Calculated properties

crystal & symmetry & theory & wavelength of the reflectance dip [nm] & R_min at the reflectivity dip [%] \\
\hline
La3SnO6 & Cmc21 & r²SCAN & 580 & 10 \\
AgZnAl2 & R-3m & r²SCAN & 540 & 74 \\
Zr4InC2Bi & P-6m2 & r²SCAN & 440 & 40 \\
BaScGe & P4/nmm & r²SCAN & 420 & 39 \\
Y5Ag4Ga & P4/mmm & r²SCAN & 390 & 35 \\
YScIn & I4mm & r²SCAN & 530 & 47 \\
La4Cu3Bi8 & P-4m2 & r2SCAN+rVV10 & 680 & 44 \\
ordered Sr0.5Ca0.5Ni4Sn2 & I422 & r²SCAN & 460 & 37 \\
CrMnCoSi & F-43m & r²SCAN & 660 & 44 \\
Ru3Ga2Al & Cmmm & r²SCAN & 580 & 23 \\
Er4Co3Ga16 & P4/mmm & r²SCAN & 570 & 57 \\
CaCu2ZnSi & Imm2 & r²SCAN & 620 & 57 \\
LaRu2Ge2 & I4/mmm & r²SCAN & 410 & 40 \\
Ti3S4 & P63/m & r²SCAN & 550 & 33 \\
Hf4Rh12P & Im-3m & r²SCAN & 690 & 47 \\
Sc5Co4In & P4/mmm & r²SCAN & 620 & 44 \\
V2CrNi & P4/mmm & r²SCAN & 600 & 51 \\
La2PI2 & P-3m1 & r2SCAN+rVV10 & 580 & 14 \\
SrRhO2 & Cmcm & r²SCAN & 480 & 13 \\
RbZn13 & Fm-3c & r²SCAN & 480 & 68 \\
TiCoRuGe & F-43m & r²SCAN & 630 & 42 \\
Ni2CuAuZn4 & R-3m & r²SCAN & 550 & 43 \\
Ba2GeAsP & P21/m & r2SCAN+rVV10 & 600 & 29 \\
Mg3Ni2IrIn3 & P-62m & r²SCAN & 570 & 47 \\
Ni2PtAl3 & P4/mmm & r²SCAN & 610 & 36 \\
Au3In4 & C2/m & r²SCAN & 610 & 70 \\
Pd2HfSb & P63/mmc & r²SCAN & 440 & 41 \\
La2ScPt4Zn3 & P-4m2 & r²SCAN & 410 & 40 \\
SrMg2In2 & I4/mmm & r²SCAN & 470 & 41 \\
Mg3In4Ga & C2/m & r²SCAN & 750 & 78 \\
ScHfPSe & R3m & r²SCAN & 490 & 31 \\
Mg3In2Bi & P4/mmm & r²SCAN & 610 & 72 \\